crystal & symmetry & case & method & remark & result \\
\hline
hafnium selenide (HfSe₃) & P2₁/m, monoclinic & 2D slab, 3 layers thick & DFT-LDA & - & E_vac − E_VBM 5.41 eV \\
Hf-V-Fe compound Hf₂V₃Fe & P6₃/mmc, hexagonal & (101̄0) surface plane, t_film = 13.3 Å & HSEsol & doubtful: it includes the strain energy of another functional's geometry & surface energy 2.62 J/m^2 \\
TaWS₃Se & Pm, monoclinic & neutral hydrogen interstitial (Hᵢ), 24 atoms/cell & rVV10 & - & near-Fermi-level density of states (DOS, window half-width ≈ 0.4 eV) 0.398 states/eV per atom \\
Co2CuAl3 & P4/mmm & (101) surface, 5.4 Å film & HSE12s & doubtful: the cells may be in different spin or electronic states, so their differences needn't come from the stated change & magnetic moment per atom 0.55 μB/atom \\